First-principles data

optB88-vdW//rev-vdW-DF2 gives the reaction Pt(CH3)3(Cp)* → Pt(CH3)2(Cp)* + CH3* on Si-terminated PtSi(011) (axes b < a < c) precovered with 17.7 Pt per nm² (periodic surface cell of 1.58 square nanometres) (remark: the same calculation in rev-vdW-DF2 missed its lab check on clean surfaces' barriers; the barrier may be far too high, as the path may not begin at the reactant's lowest pose) an energy of the transition state relative to the gas-phase reactant of -1.05 eV.